Calculated properties

CoPdZn2 (P4/mmm), (110) surface, 6.2 Å film by DFT-PBEsol -> workfunction 4.83 eV